a-HfO2 with an OH site density of 6.7 sites/nm², reaction O-H* + Hf(NMe2)4 → O-Hf(NMe2)3* + HNMe2 (Hf(NMe2)4 = tetrakis(dimethylamido)hafnium) at a full inhibitor layer of trimethoxy(propyl)silane (bound by Si(nPr)(OMe)3 + H* → SiC5H13O2* + CH4O; 2.5 per nm²), less one molecule per cell,, lateral cell area 1.19 nm², under 10 Pa of gas | transition-state theory on optB88-vdW//r2SCAN+rVV10 (remark: not checked against measurements; from a constrained structure, not a true saddle; one patch of a glass that a learned potential made; the top may be a constrained point on the way into the layer; with estimated vibrations) | Arrhenius activation energy of the reaction from the adsorbed state (250 °C) 0.76 eV | log10 of the rate constant of the reaction from the adsorbed state in s⁻¹ (250 °C) 0.2 | log10 of the reverse rate constant in s⁻¹ (250 °C) 7.3 | log10 of the reaction probability per collision (250 °C) -8.5
the aqueous equilibrium [B(OH)3] + H2O2 ⇌ [B(HO2)(OH)2] + H2O, ligand, in any protonation state: peroxide | LC-ωPBE-D3(BJ)/SMD//B3LYP-D4 with no outer waters (remark: not checked against measurements, and ωB97M-V/SMD's mean absolute error on binding constants is 8.1 log units) | log10 of the equilibrium constant at 25 °C -2.7
gas-phase reaction BMe2(OMe) → BMe(OMe) + Me | ωB97M(2)//PBE0-D3(BJ) (remark: not checked against measurements) | bond dissociation enthalpy at 298 K 433.6 kJ/mol
pristine Mo(110), MoO2Br2 adsorbed on a full inhibitor layer of bis(dimethylamino)dimethylsilane (bound by SiMe2(NMe2)2 → SiC6H17N2* + ½ H2; 2.0 per nm²), less one molecule per cell,, 1.54 nm² supercell | transition-state theory on optB88-vdW//r2SCAN+rVV10 (remark: not checked against measurements; with estimated vibrations) | Arrhenius activation energy of molecular desorption (400 °C) 5.44 eV | log10 of the rate constant of molecular desorption in s⁻¹ (250 °C) -34.2 | log10 of the rate constant of molecular desorption in s⁻¹ (400 °C) -22.5 | log10 of the rate constant of molecular desorption in s⁻¹ (550 °C) -15.1
Sc-doped rocksalt AlN with 33.3% of the cation sites substituted, fully relaxed, single Al32Sc16N48 SQS | LDA (remark: the same calculation in r2SCAN+rVV10 missed its lab check) | energy relative to the wurtzite phase 16.3 meV per formula unit
AlClI3_ad → AlClI2_ad + I_ad on Al-terminated γ-TiAl (110) | rev-vdW-DF2 (remark: this method puts whole depositions too far uphill; a bond is so stretched that an adsorbate may be little more than its pieces) | reaction energy (each species adsorbed separately) -0.63 eV
reaction NbH3Cp2* → NbH3(cyclo[CCHCHCHCH])(Cp)* + H* on Si-terminated NbSi2(10-12) | rev-vdW-DF2 (remark: this method missed its lab check; the barrier may be far too high, as the path may not begin at the reactant's lowest pose) | activation barrier from the adsorbed reactant 0.33 eV | energy of the transition state relative to the gas-phase reactant -1.18 eV
the 180° domain wall on (11-20) in wurtzite AlP, the armchair inversion boundary | r2SCAN+rVV10 (remark: not checked against measurements) | wall energy 250.6 mJ/m² | barrier for the whole wall to move one step 250.5 mJ/m² | field that removes the barrier for the whole wall to move at 0 K 31 MV/cm | change in polarization across the wall 184.6 μC/cm²
β-Si3N4 (P63/m), interstitial Ir, net spin 1 μB at charge -2 and 0 μB at charge -3, in a metastable form at charge -3 | r²SCAN (remark: one charge is never the lowest (negative U); such values missed their lab check) | relaxation energy (charge -2, from the geometry of charge -3) 0.64 eV | Huang Rhys factor (charge -2, from the geometry of charge -3) 8.4 | effective phonon energy (charge -2, along the -2/-3 configuration coordinate) 63 meV | relaxation energy (charge -3, from the geometry of charge -2) 0.69 eV | Huang Rhys factor (charge -3, from the geometry of charge -2) 8.6 | effective phonon energy (charge -3, along the -2/-3 configuration coordinate) 69 meV
a Si dangling bond (backed by two O and one Si) near the interface of SiO2 on Si(110), 1.4 Å into the amorphous SiO2 from interface 1, total charge -1, reaction: Si-H + H in a bond of the channel → bare Si + H2 | r2SCAN + transition-state theory with a kT/h prefactor (remark: one path at one site in one model; the bonds that change differ from those named; the same calculation in HSE06 missed its lab check) | log10 of the zero-point-corrected forward rate per second (at 125 °C) -7.0 | log10 of the zero-point-corrected forward rate per second (at 400 °C) 1.4
an isolated pair of neutral Be and Ni atoms, lowest electronic state found, spin-unrestricted | scalar-relativistic MP2 (remark: unlike r2SCAN's) | net number of unpaired spins (0.6 Å apart) 0.00
(2×2)-O/Ru(0001) (0.25 ML, hcp hollow), C atom (bonded to H, 2 C and Ru; one of 5 alike) of intact adsorbed RuCpEt(CO)2, areal coverage of 0.99 per square nanometer | PBEsol ΔSCF on r2SCAN+rVV10 geometries (remark: its lab check passed, but had no case like this; at best metastable, as a reacted form is lower) | core-level C 1s binding energy (from the Fermi level, calibrated to one measured line) 284.83 eV
AlMe2Cl adsorbed on amorphous SiO2 with 4.1 OH per nm², coverage 0.69 per nm², intact | rev-vdW-DF2//r2SCAN+rVV10 (remark: the same calculation in r2SCAN+rVV10 missed its lab check; one small patch, and a learned potential made the glass; counts from the monomer, though the vapour can be largely dimers; the surface is metastable, as it has a lower form) | adsorption energy (negative if bound) -1.37 eV
clean TiN(100) surface, reaction [C2H3O2]* + MoOF4 → F* + [C2H3O2]MoOF3* at a full inhibitor layer of acetic acid (bound by AcOH → C2H3O2* + ½ H2; 5.6 per nm²), lateral cell area 1.78 nm², under 10 Pa of gas | transition-state theory on rev-vdW-DF2//r2SCAN+rVV10 (remark: not checked against measurements; each molecule is taken to wait as the bound ion; with estimated vibrations) | log10 of the reverse rate constant in s⁻¹ (400 °C) 8.9
CO2 adsorbed on Si(110), with one H on each top Si atom, coverage 0.80 per nm², intact | rev-vdW-DF2//r2SCAN+rVV10 (remark: not checked against measurements) | adsorption energy (negative if bound) -0.13 eV
reaction CoCl2Br(g) + e⁻ → CoCl2⁺(g) + Br(g) + 2e⁻ | ωB97M-V//ωB97X-D3(BJ) (remark: not checked against measurements) | thermochemical threshold energy at 0 K 11.80 eV
one Pd atom on a free-standing trigonal-prismatic (1H) NbS2 monolayer missing one S atom from its upper face, at the saddle point for penetration through the sheet | rev-vdW-DF2 | height above the sheet's mid-plane -0.22 Å | Bader charge of Pd -0.10 e | Hirshfeld moment of Pd 0.00 μB | net spin moment 0 μB | shortest Pd-S distance 2.31 Å | shortest Pd-Nb distance 2.72 Å
intermediate of the gas-phase ligand exchange Rh(C2H4)2Cp + AlCl3 → Rh(C2H4)2Cl + AlCpCl2, S = 0, new bonds formed and old bonds not yet broken | ωB97X-D3(BJ) | Rh-C distance (bond that the reaction breaks) 2.39 Å | Rh-C Mayer bond order (bond that the reaction breaks) 0.60 | Al-Cl distance (bond that the reaction breaks) 2.20 Å | Al-Cl Mayer bond order (bond that the reaction breaks) 0.75 | Rh-Cl distance (bond that the reaction forms) 2.42 Å | Rh-Cl Mayer bond order (bond that the reaction forms) 0.48
the reaction CH2CHCHC* → CHCHCHC* + H* on Si-terminated hexagonal MoSi2(10-11) | r2SCAN+rVV10//rev-vdW-DF2 (remark: the same calculation in rev-vdW-DF2 missed its lab check; the barrier may be too low, as DFT didn't follow the whole path) | activation barrier from the adsorbed reactant 0.95 eV
bare Ir(111) surface, surface Ir atom (bonded to 9 Ir, and to C and Ru of the adsorbate; 0.2 Å above the adsorbate-free surface's top heavy atom; one of 2 alike) beside intact adsorbed RuCp2, areal coverage of 0.98 per square nanometer | r2SCAN+rVV10 (remark: partly dissociated, with a bond stretched by over 18%; at best metastable, as a reacted form is lower) | shortest bond length Ir-Ir 2.72 Å | longest bond length Ir-Ir 2.83 Å | bond length Ir-C (to the adsorbate) 2.19 Å | bond length Ir-Ru (to the adsorbate) 2.67 Å
c-Si (Fd-3m) at a substitutional Tl doping level of 7.7×10²⁰ cm⁻³ (atomic fraction 1.56%), periodic neutral impurities, r2SCAN lattice of the undoped host, spin-orbit coupling neglected | TASK on r2SCAN geometries (remark: not checked against measurements) | Fermi level below the valence band edge (undoped host with as many holes in jellium) 0.290 eV
an isolated pair of neutral H and S atoms, lowest electronic state found, relative to the separate atoms | scalar-relativistic CCSD(T) (remark: not checked against measurements) | interaction energy (0.6 Å apart) 33.50 eV | interaction energy (0.7 Å apart) 17.47 eV | interaction energy (0.8 Å apart) 7.976 eV | interaction energy (0.9 Å apart) 2.400 eV | interaction energy (1 Å apart) -0.801 eV | interaction energy (1.1 Å apart) -2.550 eV
Hf0.5Zr0.5O2:Y (Pca2₁, 12.5% cation-site substitution, 3.12% of O sites vacant for charge balance), (001) film with εxx = εyy = 0% in the film plane, one quasirandom Hf14Zr14Y4O62 supercell, monodomain, index 1 for the long axis, index 3 for the polarization direction relative to fluorite | r2SCAN+rVV10 (remark: not checked against measurements) | piezoelectric constant d33,f of a clamped film (along its normal) -1.84 pm/V
polar orthorhombic Hf0.5Zr0.5O2(111) thin film (space group Pca2_1) with rhodium (111) top and bottom electrodes shorted together, single-domain ordered-alloy film of 6 cation layers, abrupt interfaces, fcc-Rh coherently strained to the film, cubic fluorite as the polarization reference | TASK on r2SCAN+rVV10 geometries (remark: not checked against measurements) | out-of-plane electric field in the film (negative if it opposes the polarization) 0.7 MV/cm
unsupported (001) nanosheet comprising 3 cationic layers of orthorhombic Pca21-ZrO2, P ∥ c, 1×2 cell, 1 O²⁻ moved (P− face → P+ face) per 53 Å² | r2SCAN+rVV10 (remark: not checked against measurements; it may have no barrier to the lower form; only metastable) | surface energy (mean of both faces) 2.13 J/m2 | energy relative to the bulk monoclinic (P21/c) phase 1217.0 meV per cation | energy above the lowest structure found for this film 203 meV per cation | vacuum level at the polarization's positive face minus that at its negative face 0.68 eV
SiI3CH2CHCH2* → CH2CHCH2* + SiI3* reaction on silicon-terminated MnP-type RhSi(011) (axes b < a < c) | RPBE//rev-vdW-DF2 (remark: a reactant or product has no intact minimum) | activation barrier from the adsorbed reactant 1.00 eV | energy of the transition state relative to the gas-phase reactant 0.99 eV
reaction Ta(N(CH3)2)2(NH3)* → Ta(N(CH3)2)2* + NH3* on N-terminated ε-TaN(10-11) | rev-vdW-DF2 (remark: this method missed its lab check) | activation barrier from the adsorbed reactant 0.74 eV
AlHF2/W(110) | detailed balance with unit sticking on rev-vdW-DF2 (remark: this method missed its lab check on binding energies) | log10 of the desorption rate constant in s⁻¹ (200 °C) -9.0 | log10 of the desorption rate constant in s⁻¹ (300 °C) -4.5 | log10 of the desorption rate constant in s⁻¹ (400 °C) -1.4
Ca-Si co-doped wurtzite GaN with 16.7% Ca and 16.7% Si on the cation sites, (0001)-oriented film at +2% biaxial strain, single Ga32Ca8Si8N48 special quasirandom structure, monodomain | r2SCAN+rVV10 (remark: this method missed its lab check) | piezoelectric constant d33,f of a clamped film (along its normal) 4.15 pm/V
gas-phase dissociation Ta(NEt)I3⁺ → TaI3 + NEt⁺ (rearranged) | ωB97M-V//ωB97X-D3(BJ) (remark: not checked against measurements; a ground state's spin is unsure) | dissociation energy at 0 K 4.12 eV
F_i in a supercell of amorphous HfO2 between TiN(001) electrode slabs, 1.7 Å from the outermost electrode layer at interface 1, areal density 8.6×10¹³ cm⁻² | GGA-PBEsol (remark: one site in one model; includes a wider rearrangement of the stack; not checked against measurements) | formation energy at the electrode's Fermi level (against F2 molecules) -3.91 eV
amorphous InGaZnO4 (a-InGaZnO4), O atom (neighbours Ga at 1.84 Å (which has 5 O), Ga at 1.85 Å (4 O), Zn at 1.91 Å (4 O)), pristine, quenched model 7, 1 eV broadening, energies calibrated against the measured ZnO peak | r2SCAN with a full core hole (remark: such values missed their lab check; a learned potential made the glass) | onset of the O K-edge absorption (where the cross-section reaches 0.25 Mb) 533.13 eV | centroid of the O K-edge absorption (over 528 to 548 eV) 538.74 eV | peak energy of the O K-edge absorption (1st of 2 peaks) 535.8 eV | peak energy of the O K-edge absorption (2nd of 2 peaks) 538.1 eV